{"compound": "YAsSe", "space_group": "I4/mmm", "method": "r2SCAN", "λ_dip (reflectance) [nm]": 480, "dip reflectance [%]": 21}
{"compound": "Li4CaYb2As2P2", "space_group": "#71", "method": "r2SCAN", "occupied As 4p band centre relative to E_F [eV]": -2.53, "number of electrons in occupied 3p states per P atom": 4.0, "occupied P 3p band centre relative to E_F [eV]": -3.35}
{"compound": "MnCo5", "space_group": "Cmmm", "method": "r2SCAN", "imaginary part of the interband dielectric function at 0.5 eV": 40, "imaginary part of the interband dielectric function at 0.75 eV": 30, "imaginary part of the interband dielectric function at 1 eV": 30, "imaginary part of the interband dielectric function at 1.25 eV": 30, "imaginary part of the interband dielectric function at 1.5 eV": 28, "imaginary part of the interband dielectric function at 2 eV": 21}
{"compound": "Li2CdGeO4", "space_group": "Pmn21", "method": "HSE06", "computed lowest direct bandgap [eV]": 4.34, "computed E_g (with SOC) [eV]": 4.18}
{"compound": "Fe2CuGa", "space_group": "#123", "method": "HSE06", "computed VBM–CBM gap [eV]": 0.00}
{"compound": "Hg2BrF", "space_group": "#8", "method": "r²SCAN+rVV10 shifted to the HSE06 gap", "long-wavelength refractive index": 2.22, "optical permittivity ε_opt": 4.95, "optical constant n at 589 nm": 2.38, "long-wavelength Δn": 0.496, "589 nm birefringence": 0.655, "ν_d": 9.3}
{"compound": "Pd9Al2Bi", "space_group": "P4/mmm", "method": "r2SCAN", "formation energy from the elements [eV/atom]": -0.49}
{"compound": "PbBi6S10", "space_group": "R-3m", "method": "r²SCAN+rVV10 shifted to the HSE06 gap", "ordinary refractive index at 589 nm": 4.59, "index of refraction along c at a wavelength of 589 nm": 4.47}
{"compound": "Y2AuSi", "space_group": "#11", "method": "r2SCAN", "(ρλ)_max (worst transport axis) [×10⁻¹⁶ Ω m²]": 43.6}
{"compound": "SrMg4ZnIn2", "space_group": "R-3m", "method": "r2SCAN", "volume-normalized absorption cross section of a small nanosphere in water (400–700 nm) [μm²/μm³]": 8.2, "volume-normalized absorption cross section of a small nanosphere in water (700–1350 nm) [μm²/μm³]": 2.5}
{"compound": "HgNiPuO6", "space_group": "#15", "method": "r²SCAN+U", "effective mass of electrons [m_e]": 11.00}
{"compound": "CaMnSn2Br8", "space_group": "P2/m", "method": "HSE06", "computed lowest direct bandgap [eV]": 3.26, "computed E_g (with SOC) [eV]": 3.18}